Computed values

## AlAs:Se (F-43m, [Se] = 1.4×10²¹ cm⁻³, 6.25% of the As sublattice), neutral dopants in a periodic supercell, undoped r2SCAN lattice parameters, without SOC
LAK on r²SCAN geometries results
remark: the same calculation in HSE06 missed its lab check
theoretical change in E_g on adding as many electrons to the undoped host in jellium: -0.010 eV
electron optical effective mass (undoped host, same electron concentration, jellium background): 0.461 m0
intraband plasma frequency of the pure host at equal electron doping with a homogeneous neutralizing background: 2.02 eV

## InAlP2 (P-4m2) with Te on 1.56% of the P sites (3.4×10²⁰ cm⁻³), ordered alloy, periodic array of neutral dopants, at the undoped r2SCAN lattice, no spin-orbit coupling
LAK on r²SCAN geometries results
remark: the same calculation in HSE06 missed its lab check
theoretical change in E_g on adding as many electrons to the undoped host in jellium: 0.001 eV

## rhombohedral (R3m) InGaZnO4 in which 4% of the Zn is replaced by Ti ([Ti] = 4.9×10²⁰ cm⁻³), periodically doped crystal, Ga and Zn segregated by layer, neutral dopants, cell held at the pristine r2SCAN size and shape, no spin-orbit interaction
TASK on r²SCAN geometries results
remark: the same calculation in HSE06 missed its lab check
theoretical change in E_g on adding as many electrons to the undoped host in jellium: -0.027 eV
shift of the absorption edge to higher energy in the dopant-free host with the same number of extra electrons in jellium: 1.041 eV
electron optical effective mass (undoped host, same electron concentration, jellium background): 0.417 m0
intraband plasma frequency of the pure host at equal electron doping with a homogeneous neutralizing background: 1.80 eV

## ZnSe (space group F-43m) doped with 3.4×10²⁰ cm⁻³ Al occupying 1.56% of the Zn sublattice, neutral dopants in a periodic supercell, undoped r2SCAN lattice parameters, without SOC
LAK on r²SCAN geometries results
remark: the same calculation in HSE06 missed its lab check
theoretical change in E_g on adding as many electrons to the undoped host in jellium: -0.003 eV
shift of the absorption edge to higher energy in the dopant-free host with the same number of extra electrons in jellium: 0.874 eV
electron optical effective mass (undoped host, same electron concentration, jellium background): 0.312 m0
intraband plasma frequency of the pure host at equal electron doping with a homogeneous neutralizing background: 1.23 eV

## InGaZnO4 (R3m) with H on 1% of the O sites (4.9×10²⁰ cm⁻³), crystal with Ga and Zn in separate layers, periodic array of neutral dopants, site beside 1 Ga and 3 Zn, at the undoped r2SCAN lattice, no spin-orbit coupling
r²SCAN results
remark: the same calculation in HSE06 missed its lab check
theoretical change in E_g on adding as many electrons to the undoped host in jellium: -0.001 eV
shift of the absorption edge to higher energy in the dopant-free host with the same number of extra electrons in jellium: 0.795 eV
electron optical effective mass (undoped host, same electron concentration, jellium background): 0.354 m0
intraband plasma frequency of the pure host at equal electron doping with a homogeneous neutralizing background: 1.38 eV

## substitutionally Ta-doped Zn2SnO4 (P4122) (12.5% of Sn sites, 1.5×10²¹ cm⁻³), neutral dopants in a periodic supercell, undoped r2SCAN lattice parameters, without SOC
TASK on r²SCAN geometries results
remark: the same calculation in HSE06 missed its lab check
theoretical change in E_g on adding as many electrons to the undoped host in jellium: -0.055 eV
shift of the absorption edge to higher energy in the dopant-free host with the same number of extra electrons in jellium: 1.244 eV
electron optical effective mass (undoped host, same electron concentration, jellium background): 0.481 m0
intraband plasma frequency of the pure host at equal electron doping with a homogeneous neutralizing background: 2.10 eV

## AlP:C (F-43m, [C] = 1.5×10²¹ cm⁻³, 6.25% of the P sublattice), neutral dopants in a periodic supercell, undoped r2SCAN lattice parameters, without SOC
HSE06 on r²SCAN geometries results
remark: this method missed its lab check
theoretical shift in band-gap energy when the undoped host is given as many holes, balanced by a uniform negative background charge: 0.023 eV
optical mass m_opt with the acceptors replaced by host atoms and jellium at the same hole count: 0.637 m0
unscreened plasma frequency ħω_p (undoped host, same hole density, compensating jellium): 1.81 eV

## GaAlAs2 (P-4m2) with Be on 6.25% of the Al sites (6.8×10²⁰ cm⁻³), ordered alloy, periodic array of neutral dopants, at the undoped r2SCAN lattice, no spin-orbit coupling
LAK on r²SCAN geometries results
remark: the same calculation in HSE06 missed its lab check
theoretical shift in band-gap energy when the undoped host is given as many holes, balanced by a uniform negative background charge: 0.009 eV
increase in the absorption threshold energy on adding the same number of holes to the undoped host in jellium: 0.226 eV
optical mass m_opt with the acceptors replaced by host atoms and jellium at the same hole count: 0.500 m0
unscreened plasma frequency ħω_p (undoped host, same hole density, compensating jellium): 1.37 eV

## ZnO (P63mc) with Ce on 2.08% of the Zn sites (8.8×10²⁰ cm⁻³), periodic array of neutral dopants, at the undoped r2SCAN lattice, site symmetry m, no spin-orbit coupling
TASK on r²SCAN geometries results
remark: the same calculation in HSE06 missed its lab check; another form is close in energy, and other methods may prefer it; the relaxation didn't fully converge
theoretical change in E_g on adding as many electrons to the undoped host in jellium: -0.045 eV
shift of the absorption edge to higher energy in the dopant-free host with the same number of extra electrons in jellium: 1.059 eV
electron optical effective mass (undoped host, same electron concentration, jellium background): 0.431 m0
intraband plasma frequency of the pure host at equal electron doping with a homogeneous neutralizing background: 1.68 eV

## wurtzite CdS (P63mc) with Ga on 2.78% of the Cd sites (5.5×10²⁰ cm⁻³), periodic array of neutral dopants, at the undoped r2SCAN+rVV10 lattice, no spin-orbit coupling
HSE06 on r²SCAN geometries results
remark: this method missed its lab check
theoretical change in E_g on adding as many electrons to the undoped host in jellium: -0.070 eV
shift of the absorption edge to higher energy in the dopant-free host with the same number of extra electrons in jellium: 1.053 eV
electron optical effective mass (undoped host, same electron concentration, jellium background): 0.354 m0
intraband plasma frequency of the pure host at equal electron doping with a homogeneous neutralizing background: 1.47 eV

## AlP (space group F-43m) doped with 3.8×10²⁰ cm⁻³ Te occupying 1.56% of the P sublattice, neutral dopants in a periodic supercell, undoped r2SCAN lattice parameters, without SOC
TASK on r²SCAN geometries results
remark: the same calculation in HSE06 missed its lab check
theoretical change in E_g on adding as many electrons to the undoped host in jellium: -0.026 eV
electron optical effective mass (undoped host, same electron concentration, jellium background): 0.371 m0
intraband plasma frequency of the pure host at equal electron doping with a homogeneous neutralizing background: 1.19 eV

## Be-doped GaAlAs2 (P-4m2, 1.4×10²¹ cm⁻³, 12.5% of Ga sites substituted), ordered alloy supercell, periodic charge-neutral doping, pristine r2SCAN lattice constants, SOC not included
LAK on r²SCAN geometries results
remark: the same calculation in HSE06 missed its lab check
theoretical shift in band-gap energy when the undoped host is given as many holes, balanced by a uniform negative background charge: 0.018 eV
increase in the absorption threshold energy on adding the same number of holes to the undoped host in jellium: 0.340 eV
optical mass m_opt with the acceptors replaced by host atoms and jellium at the same hole count: 0.529 m0
unscreened plasma frequency ħω_p (undoped host, same hole density, compensating jellium): 1.89 eV

## BP:Be (F-43m, [Be] = 2.7×10²¹ cm⁻³, 6.25% of the B sublattice), neutral dopants in a periodic supercell, undoped r2SCAN lattice parameters, without SOC
LAK on r²SCAN geometries results
remark: the same calculation in HSE06 missed its lab check
theoretical shift in band-gap energy when the undoped host is given as many holes, balanced by a uniform negative background charge: 0.041 eV
optical mass m_opt with the acceptors replaced by host atoms and jellium at the same hole count: 0.450 m0
unscreened plasma frequency ħω_p (undoped host, same hole density, compensating jellium): 2.86 eV

## SiGe (F-43m) with Mg on 6.25% of the Si sites (1.5×10²¹ cm⁻³), ordered alloy, periodic array of neutral dopants, at the undoped r2SCAN lattice, no spin-orbit coupling
r²SCAN results
remark: the same calculation in HSE06 missed its lab check
theoretical shift in band-gap energy when the undoped host is given as many holes, balanced by a uniform negative background charge: 0.064 eV
optical mass m_opt with the acceptors replaced by host atoms and jellium at the same hole count: 0.394 m0
unscreened plasma frequency ħω_p (undoped host, same hole density, compensating jellium): 3.20 eV